First-principles data

the gas-phase dissociative electron attachment e⁻ + c-C4H2F4 → C4H2F3 (SMILES F[C]1C=CC1(F)F) + F⁻, parent molecule: 3,3,4,4-tetrafluorocyclobutene by r2SCAN-D4//ωB97X-D3(BJ) (remark: not checked against measurements) -> thermochemical reaction threshold ΔE(0 K) 1.39 eV
two-atom system of uncharged As and Kr in free space, lowest electronic state found, relative to the separated-atom limit by scalar-relativistic Hartree-Fock (remark: not checked against measurements) -> potential energy of interaction with the atoms 0.3 Å apart 7710.7 eV, potential energy of interaction with the atoms 0.35 Å apart 5176.6 eV, potential energy of interaction with the atoms 0.4 Å apart 3629.6 eV, potential energy of interaction with the atoms 0.45 Å apart 2586.2 eV, potential energy of interaction with the atoms 0.5 Å apart 1897.0 eV, potential energy of interaction with the atoms 0.6 Å apart 1085.2 eV
fluorine interstitial (F_i) in amorphous In-Ga oxide with In:Ga = 1:2, site occupied as fluoride at defect charge -1, F bound 2.00 Å from Ga and 2.17 Å from In, electron chemical potential at the CBM, ½F<sub>2</sub> reference state by DD-PBE0 (remark: a learned potential made the glass; not checked against measurements; one site in one model) -> E<sub>form</sub>, charge state -1 -3.37 eV
LaLuO<sub>3</sub> (perovskite), (001) layer biaxially strained by +1%, P21/m space group, pseudocubic a axis no longer than b by PBEsol on r2SCAN+rVV10 geometries (remark: not checked against measurements) -> average lanthanum Born charge along a 4.30 e, mean Born charge of lanthanum in the b direction 3.79 e, average dynamical effective charge of lanthanum in the c direction 4.28 e, average lutetium Born charge along a 3.82 e, mean Born charge of lutetium in the b direction 3.79 e, average dynamical effective charge of lutetium in the c direction 3.85 e
a-WO<sub>3</sub> surface (4.1 OH nm⁻²) representing the native oxide of tungsten, MoO2Cl2 adsorbed on a full inhibitor layer of ethanol (bound by EtOH + OH* → C2H5O* + H2O; 3.4 per nm²), 1.46 nm² surface unit cell by transition-state theory on optB88-vdW//r2SCAN+rVV10 (remark: not checked against measurements; one patch of a glass that a learned potential made; with estimated vibrations) -> Arrhenius activation energy for molecular desorption (400 °C) 0.79 eV, base-10 logarithm of the rate constant for desorption of the intact molecule in s⁻¹ at 250 °C 9.5, base-10 logarithm of the rate constant for desorption of the intact molecule in s⁻¹ at 400 °C 11.2, base-10 logarithm of the rate constant for desorption of the intact molecule in s⁻¹ at 550 °C 12.3
interstitial O at the asymmetric 52.2° grain boundary (3 -4 0)/(2 -11 10) (Σ75) in bcc Mo, site ranked 11 of 142 from the most stable by a learned potential, 0.67 solute atoms per nm² by RPBE (remark: not checked against measurements) -> E<sub>seg</sub> relative to the most stable site in bulk Mo (negative if bound) -2.11 eV
regular Si-Si bond with added 2 F near the interface of nitrided SiO2 on Si(001), Si side of interface 1, d = 1.2 Å by r²SCAN (remark: one site in one model; not checked against measurements) -> total binding energy with respect to 2 isolated F atoms (positive = stable), with the charge state held at 0 9.63 eV, binding energy (positive if bound) relative to 2 free F atoms (Fermi level at the VBM of Si) 9.63 eV, binding energy (positive if bound) relative to 2 free F atoms (Fermi level at mid-gap of Si) 9.63 eV, binding energy (positive if bound) relative to 2 free F atoms (Fermi level at the CBM of Si) 9.63 eV
WF6 adsorbed on Ru(0001), with a full layer of H in fcc hollows, coverage 0.99 per nm², intact by rev-vdW-DF2 (remark: not checked against measurements) -> E<sub>ads</sub> (negative for stable adsorption) -0.27 eV
the gas-phase reaction HfBr4 + H2O → HfBr3(OH) + HBr by r2SCAN-D4//PBE0-D3(BJ) (remark: not checked against measurements; the barrier from the reactants' complex may be much higher) -> one-step activation enthalpy at 298 K relative to the separated reactants 10.3 kJ/mol
2H-MoS2 [P63/mmc], Ti on Mo's site, with the pure elements as reservoirs by rev-vdW-DF2 with HSE06 band edges (remark: not checked against measurements) -> defect formation energy at mid-gap -0.83 eV, thermodynamically stable charge state at E<sub>F</sub> = E<sub>VBM</sub> + E<sub>g</sub>/2 -1 e
4H-silicon carbide, yttrium replacing carbon, at the 2a Wyckoff position with 4 Si nearest neighbours, average distance 1.89 Å by HSE -> shortest Y–Si bond length, q = +2 2.36 angstrom, displacement of Y from the lattice site in charge state +2 0.98 angstrom, shortest Y–Si bond length, q = +1 2.36 angstrom, displacement of Y from the lattice site in charge state +1 0.96 angstrom, shortest Y–C bond length, q = -1 2.41 angstrom, displacement of Y from the lattice site in charge state -1 0.94 angstrom
a-In–Ga–Zn–O with cation ratio In:Ga:Zn = 4:1:1, Zn atom (bonded to 4 O; 3.90 Å from the defect) at interstitial H (charge -1; as H on metal; nearest metals In at 1.9 Å, Zn at 2.0 Å, In at 2.0 Å, Ga at 3.2 Å and In at 3.5 Å) by LAK on r2SCAN geometries (remark: such values missed their lab check; a learned potential made the glass; usually not the lowest form at this charge) -> QCC C_Q for Zn-67 48.2 MHz
gas-phase reaction TeCl(OMe) → TeCl + OMe by r2SCAN-D4//PBE0-D3(BJ) (remark: not checked against measurements; spin-orbit coupling is treated only roughly) -> BDE at 298 K 201.5 kJ/mol
a free-standing (101) film of 6 cation layers cut from tetragonal (P42/nmc) HfO2, indexed on a 3.6 × 3.6 × 5.2 Å cell, bare, doped with 2 La for Hf and 1 O vacancy per 45 Å² cell, dopants in the middle layers by one-shot HSE06 on r2SCAN+rVV10 orbitals and geometries (remark: not checked against measurements; includes the doped film's leaving its phase) -> solution energy E<sub>sol</sub> of La from hexagonal La<sub>2</sub>O<sub>3</sub>, with release of monoclinic HfO<sub>2</sub> -0.718 eV per La
an isolated pair of neutral Rb atoms, lowest electronic state found, head-on collision, by centre-of-mass energy by scalar-relativistic LDA (remark: not checked against measurements) -> r<sub>min</sub>(E = 1000 eV) 0.629 angstrom, r<sub>min</sub>(E = 3000 eV) 0.4464 angstrom
a-In–Ga–Zn–O with cation ratio In:Ga:Zn = 2:2:1, O atom (bonded to 1 In, 1 Ga and 1 Zn; 3.55 Å from the defect) at interstitial H (charge +1; as a hydroxyl; nearest metals Zn at 2.4 Å, Zn at 2.4 Å, In at 2.7 Å, In at 3.4 Å and Ga at 3.5 Å) by LAK on r2SCAN geometries (remark: such values missed their lab check; a learned potential made the glass) -> C_Q(¹⁷O) 3.43 MHz
freestanding (001)-oriented tetragonal ZrO<sub>2</sub> (P42/nmc) thin film with a thickness of 6 cation layers, top and bottom surfaces each with 2 O swapped for as many NH per 26 Å², Miller indices of the 3.6 × 3.6 × 5.2 Å cell by one-shot HSE06 on r2SCAN+rVV10 orbitals and geometries (remark: not checked against measurements; sensitive to the arrangement of H; the k-mesh can miss a band edge) -> mean ionization potential (IP) of the top and bottom surfaces 5.79 eV, depth of the conduction band minimum below the vacuum level, averaged over both faces 1.74 eV, calculated band gap (counting any surface states) 4.1 eV
diamond cubic Si [Fd-3m], interstitial C by DD-RSH-CAM (remark: a lower state may be missing; this method missed its lab check) -> (+/0) thermodynamic transition level above the valence band edge 0.38 eV, (+/0) thermodynamic transition level below the conduction band edge 0.71 eV [observed: Si (Fd-3m): defect level above the valence band = 0.27 eV (for C, interstitial, donor, (+/0)), defect level below the conduction band = 0.9 eV (for C, donor (+/0), interstitial)]
NH<sub>2</sub>/NH<sub>3</sub>-terminated GaN(0001) (3:1 ratio, all surface Ga atoms capped), band of the N-H stretch of hydrogen-bonded NH3 bonded to Ga (mixed with the N-H stretch of hydrogen-bonded NH2 bonded to Ga; the highest in wavenumber of 3 such; 3 modes per cell), 1.0 nm² supercell by r2SCAN+rVV10 (remark: the slab has an unscreened polarization field) -> harmonic band position averaged over modes with intensities as weights 3349 1/cm, harmonic freq. (deuterated, H → D) 2459 1/cm
chlorine interstitial (Cl_i) in amorphous Ga-Zn oxide with Ga:Zn = 5:1, vs. ½Cl<sub>2</sub>, Fermi level set to the CB edge, relaxed site structure for q = -1: twofold-coordinated chloride, r(Cl–Ga) = 2.34 Å and 2.42 Å by HSE (remark: a learned potential made the glass; not checked against measurements; one site in one model) -> E<sub>form</sub>, charge state -1 -1.01 eV
a free-standing (011) film of 8 cation layers cut from polar orthorhombic (Pca21) HfO2, polar axis c, in-plane lattice relaxed, with areas as cut, with 1 × (OH⁻ added on the positive face and H⁺ added on the negative face) per 37 Å² cell by one-shot HSE06 on r2SCAN+rVV10 orbitals and geometries (remark: this method missed its lab check; sensitive to the arrangement of H; the k-mesh can miss a band edge) -> bulk-based ionization potential (IP) of the positive polar face 8.14 eV, IP (bulk VBM, P⁻ surface) 7.12 eV
cyclo[CH(O)CHCH<sub>2</sub>CH<sub>2</sub>CHCH]* → cyclo[CH(O)CHCH<sub>2</sub>CHCHCH]* + H* on Ir(111) by rev-vdW-DF2 (remark: this method missed its lab check) -> barrier height from the adsorbed reactant to the transition state 0.24 eV
amorphous InGaZnO4, O atom (bonded to 1 In, 1 Ga and 2 Zn; 2.97 Å from the defect) at an O vacancy (charge 0; the missing O was bonded to 3 In and 1 Zn; nearest metals Zn at 1.6 Å, In at 2.0 Å, In at 2.3 Å, In at 2.5 Å and Zn at 3.0 Å) by r²SCAN (remark: not checked against measurements; a learned potential made the glass; with the core hole its sign may differ) -> initial-state O 1s binding energy relative to the average for oxygen in the defect-free film -0.09 eV, initial-state O 1s core-level binding energy shift relative to the same atom in the defect-free structure 0.16 eV
first transition state in the aqueous cleavage of the Si-Si bond of Si(SiH3)2(OH)-SiH3 (a cluster model of silicon) by water (helped by NH3), 3 further explicit waters, etchant at 1 mol/L, associative path; at this point: Si-O forms and H transfer by B3LYP-D4/C-PCM -> distance between the central Si and the leaving Si 2.505 angstrom, absolute value of the imaginary frequency 525 1/cm, interatomic distance r(Si-O) for the developing bond 1.923 angstrom, entering group–reaction centre–leaving group angle 177 °
decomposition of surface-bound HCOOH to surface-bound CHOH and O on Rh(111) with 6.0 coadsorbed Cl atoms per nm², 1.01 nm² surface supercell by optB88-vdW//rev-vdW-DF2 (remark: not checked against measurements) -> ΔE<sub>r</sub> (each adsorbed species calculated separately) 0.80 eV
germanium (100)-(2×1) surface with one OH group and one hydrogen atom per dimer and the groups lined up on one side of the row, band of the bend of GeH bonded to three Ge (the higher in wavenumber of 2 such; one mode per cell) at the reacting site after the step O-H* + Hf(NMe2)4 → O-Hf(NMe2)3* + HNMe2, 1.3 nm² supercell by r2SCAN+rVV10 (remark: not checked against measurements; this method's intensities are noisy on Si and Ge, and weak ones by twofold or more; the product may have lower forms) -> absolute IR intensity A per cell (E-field perpendicular to the surface) 1.2 km/mol
gas-phase dissociation SnMeF2 → SnF2 + CH3 by r2SCAN-D4//ωB97X-D3(BJ) (remark: not checked against measurements) -> BDE(0 K) 0.75 eV
YCl(OH)(H<sub>2</sub>O)<sub>6</sub>⁺ (aq), dodecahedral, S = 0 by B3LYP-D4/C-PCM with no outer waters -> d(Y–Cl) 2.786 angstrom, r(Y-OH) 2.165 angstrom, shortest Y–O<sub>w</sub> bond distance 2.417 angstrom, largest Y–O<sub>w</sub> bond distance 2.506 angstrom
vitreous Al<sub>2</sub>O<sub>3</sub>, one Ne atom, in a ring of 5 Al and 5 O atoms at the bottleneck of a single cell, with a closest contact of 2.17 Å (Ne–Al), centered 1.81 Å from the nearest atom in the unperturbed amorphous structure by r2SCAN+rVV10 (remark: not checked against measurements; a learned potential made the glass; bonds of the glass change) -> overall permeation barrier along the optimal minimum-energy path (MEP) through the glass, referenced to the isolated gas species 3.15 eV, diffusion barrier (highest point on the lowest-barrier path through the glass, relative to the lowest-energy site) 3.15 eV, zero-point contribution to the permeation barrier 0.05 eV
electron-induced heterolytic cleavage SiClBr<sub>2</sub>I → SiClBr<sub>2</sub>⁺ + I⁻ in the gas phase by B2GP-PLYP-D3(BJ)//ωB97X-D3(BJ) (remark: not checked against measurements) -> thermochemical reaction threshold ΔE(0 K) 7.72 eV
MoI<sub>4</sub> adsorbed on the Si-terminated (112) surface of tetragonal MoSi<sub>2</sub> by detailed balance with unit sticking on RPBE//rev-vdW-DF2 (remark: the same calculation in rev-vdW-DF2 missed its lab check on binding energies; some starts fell apart, so it may be short-lived) -> log10 k<sub>des</sub> (s⁻¹) at 200 °C 1.4, log10 k<sub>des</sub> (s⁻¹) at 300 °C 4.3, log10 k<sub>des</sub> (s⁻¹) at 400 °C 6.3
one adsorbed Cu atom on an Ta(100) substrate by RPBE (remark: the same calculation in r2SCAN+rVV10 missed its lab check on metal adatoms) -> adatom binding energy relative to the free atom (negative = bound) -3.141 eV